{"formula": "InBNSb", "sg": "R3m", "case": "(11-20) surface, 9.0 Å film", "xc": "PET-MAD-S 1.6 (machine-learned potential)", "γ_surf [J/m^2]": 0.62}